With r²SCAN+D3(BJ)-ATM, we obtain for Cs$_{2}$TeCl$_{4}$IBr (space group I4mm, No. 107) a cell volume per atom of 35.2 Å3/atom.
With DFT-PBEsol, we obtain for FeSnSi (space group I4/mmm) a magnetization M of 0.07 μB per atom.
With DFT-HSE06, we obtain for La$_{2}$O$_{3}$ (space group R-3c, No. 167) a calculated E$_{g}$ of 5.11 eV. Measurements on La2O3 (P-3m1) find a band gap of 5.5 eV.
Calculations on TiHfN (space group P3m1, No. 156) with PET-OMat-S (machine-learned potential) (remark: without LO-TO splitting) yield a maximum zone-center phonon frequency (no LO-TO splitting) of 509 cm^-1.